Calculated properties

| compound | symmetry | system | functional | remark | result |
|---|---|---|---|---|---|
| alpha-tungsten disilicide | - | (110) surface plane, 6.9 Å film | GGA-PBE | - | avg. NN distance r_NN 2.542 angstrom; geometric slab thickness excluding atomic radii 4.680 angstrom; shortest interatomic distance d_min 2.514 angstrom |
| AlO3Y | P3m1 | (11-20) surface plane, 8.3 Å film | LDA | - | avg. NN distance r_NN 1.866 angstrom; geometric slab thickness excluding atomic radii 7.384 angstrom; shortest interatomic distance d_min 1.733 angstrom |
| C2PTa | R3m | (11-20) surface plane, 15.2 Å film | GGA-PBEsol | doubtful: the cells may differ in a second way, such as a distortion that only some of them made, so their differences needn't come from the stated change | avg. NN distance r_NN 1.858 angstrom; shortest interatomic distance d_min 1.738 angstrom |
| RuCoGeSi | P21 | (100) surface, 13.9 Å film | GGA-PBEsol | - | avg. NN distance r_NN 2.328 angstrom; geometric slab thickness excluding atomic radii 12.88 angstrom; shortest interatomic distance d_min 2.264 angstrom |
| hexagonal GaTe | P63/mmc | sheet, 2 layers | PBE+D3(BJ) | - | avg. NN distance r_NN 2.561 angstrom; thickness between the outermost atoms 13.38 angstrom; average spacing between neighboring layers 8.365 angstrom |
| MoNbS4 | C2/m | sheet, 1 layer | PBE+D3(BJ) | - | avg. NN distance r_NN 2.422 angstrom; thickness between the outermost atoms 3.140 angstrom; a 3.244 angstrom; length of lattice vector b 5.622 angstrom |
| PdNiSi | P-62m | (10-10) surface, 5.3 Å film | GGA-PBE | - | avg. NN distance r_NN 2.332 angstrom; geometric slab thickness excluding atomic radii 3.966 angstrom; shortest interatomic distance d_min 2.283 angstrom |
| β-SbO2 | C2/c | (001) surface, 9.2 Å film | GGA-PBEsol | - | avg. NN distance r_NN 1.968 angstrom; geometric slab thickness excluding atomic radii 8.608 angstrom; shortest interatomic distance d_min 1.918 angstrom |
| Mo3Se3Te5Zr | Pm | sheet, 1 layer | PBE+D3(BJ) | - | avg. NN distance r_NN 2.646 angstrom; thickness between the outermost atoms 10.70 angstrom; a 3.439 angstrom; length of lattice vector b 6.149 angstrom |
| PbSe (lead selenide) | Cmcm | sheet, 4 layers | rev-vdW-DF2 | - | avg. NN distance r_NN 2.841 angstrom; thickness between the outermost atoms 20.85 angstrom; average spacing between neighboring layers 6.002 angstrom |
| hcp Ru | P63/mmc | (0001) surface, 4.3 Å film | GGA-PBE | - | avg. NN distance r_NN 2.528 angstrom; geometric slab thickness excluding atomic radii 1.981 angstrom; shortest interatomic distance d_min 2.528 angstrom |
| ZrSi2 | Cmcm | (001) surface, 7.3 Å film | GGA-PBEsol | - | avg. NN distance r_NN 2.511 angstrom; geometric slab thickness excluding atomic radii 5.696 angstrom; shortest interatomic distance d_min 2.380 angstrom |
| ordered Hf0.25Zr0.5Ti0.25Se2 | P2/m | sheet, 2 layers | r2SCAN+D3(BJ) | - | avg. NN distance r_NN 2.627 angstrom; thickness between the outermost atoms 9.347 angstrom; average spacing between neighboring layers 6.165 angstrom |
| W (tungsten) | - | (110) film, about 11 Å thick, with Mo for the outermost W | GGA-PBEsol | - | avg. NN distance r_NN 2.657 angstrom; thickness between the outermost atoms 8.720 angstrom; minimum distance d_min from a substitution site to any atom in the rest of the slab 2.639 angstrom |
| Al2AuCu | P21/m | (100) surface plane, 18.6 Å film | GGA-PBEsol | - | avg. NN distance r_NN 2.506 angstrom; geometric slab thickness excluding atomic radii 17.04 angstrom; shortest interatomic distance d_min 2.437 angstrom |
| Ag2AlSc | Fm-3m | (110) surface plane, 6.9 Å film | GGA-PBEsol | - | avg. NN distance r_NN 2.773 angstrom; geometric slab thickness excluding atomic radii 4.809 angstrom; shortest interatomic distance d_min 2.735 angstrom |
| Al3Co | Pm-3m | (111) surface, 6.5 Å film | LDA | - | avg. NN distance r_NN 2.552 angstrom; geometric slab thickness excluding atomic radii 4.528 angstrom; shortest interatomic distance d_min 2.478 angstrom |
| orthorhombic nickel germanide | Pnma | (001) surface plane, 11.5 Å film | GGA-PBEsol | - | avg. NN distance r_NN 2.332 angstrom; geometric slab thickness excluding atomic radii 10.24 angstrom; shortest interatomic distance d_min 2.319 angstrom |
| alpha-PbO2-type SnO2 | Pbcn | (001) surface, 10.5 Å film | r²SCAN | - | avg. NN distance r_NN 2.021 angstrom; geometric slab thickness excluding atomic radii 9.725 angstrom; shortest interatomic distance d_min 1.973 angstrom |
| CNTi2 | R-3m | (11-20) surface plane, 4.5 Å film | GGA-PBEsol | - | avg. NN distance r_NN 2.068 angstrom; geometric slab thickness excluding atomic radii 3.135 angstrom; shortest interatomic distance d_min 2.028 angstrom |
| CoCu2 | - | (001) film, about 11 Å thick, with Ru for the outermost Cu | GGA-PBEsol | - | avg. NN distance r_NN 2.449 angstrom; thickness between the outermost atoms 8.972 angstrom; minimum distance d_min from a substitution site to any atom in the rest of the slab 2.451 angstrom |
| wurtzite HgSe | P63mc | (11-20) surface, 4.3 Å film | GGA-PBEsol | - | avg. NN distance r_NN 2.554 angstrom; geometric slab thickness excluding atomic radii 2.603 angstrom; shortest interatomic distance d_min 2.554 angstrom |
| Sr3P4 | Fdd2 | (010) surface, 4.3 Å film | r²SCAN | - | avg. NN distance r_NN 2.578 angstrom; geometric slab thickness excluding atomic radii 2.710 angstrom; shortest interatomic distance d_min 2.258 angstrom |
| BeS2SeZn2 | Imm2 | (010) surface plane, 22.2 Å film | r²SCAN | - | avg. NN distance r_NN 2.198 angstrom; geometric slab thickness excluding atomic radii 20.52 angstrom; shortest interatomic distance d_min 2.078 angstrom |
| In2Pt | Fm-3m | (111) surface plane, 11.2 Å film | GGA-PBE | - | avg. NN distance r_NN 2.777 angstrom; geometric slab thickness excluding atomic radii 9.151 angstrom; shortest interatomic distance d_min 2.763 angstrom |
| tetragonal strontium hafnate | I4/mcm | (100) surface plane, 8.7 Å film | GGA-PBE | - | avg. NN distance r_NN 2.122 angstrom; geometric slab thickness excluding atomic radii 7.733 angstrom; shortest interatomic distance d_min 1.934 angstrom |
| quartz-type germanium dioxide | - | (0001) surface plane, 9.4 Å film | LDA | - | avg. NN distance r_NN 1.732 angstrom; geometric slab thickness excluding atomic radii 7.265 angstrom; shortest interatomic distance d_min 1.711 angstrom |
| rocksalt barium sulfide | - | (110) surface plane, 9.1 Å film | GGA-PBEsol | - | avg. NN distance r_NN 3.010 angstrom; geometric slab thickness excluding atomic radii 6.497 angstrom; shortest interatomic distance d_min 3.002 angstrom |
| ordered CdS0.5Se0.5 | P3m1 | (11-20) surface plane, 8.6 Å film | GGA-PBE | - | avg. NN distance r_NN 2.547 angstrom; geometric slab thickness excluding atomic radii 7.031 angstrom; shortest interatomic distance d_min 2.483 angstrom |
| Hf4Zr2Se7S5 | - | sheet | GGA-PBEsol | - | avg. NN distance r_NN 2.572 angstrom; thickness between the outermost atoms 3.220 angstrom; a 7.353 angstrom; length of lattice vector b 9.699 angstrom; average distance from S to its 3 nearest neighbors 2.529 angstrom; average distance from Se to its 3 nearest neighbors 2.666 angstrom |
| ordered CuGa0.5In0.5O2 | P-3m1 | (11-20) surface plane, 6.3 Å film | GGA-PBEsol | - | avg. NN distance r_NN 1.866 angstrom; geometric slab thickness excluding atomic radii 5.069 angstrom; shortest interatomic distance d_min 1.822 angstrom |
| MnP-type nickel monosilicide | - | (100) surface plane, 10.4 Å film | GGA-PBE | - | avg. NN distance r_NN 2.286 angstrom; geometric slab thickness excluding atomic radii 9.459 angstrom; shortest interatomic distance d_min 2.247 angstrom |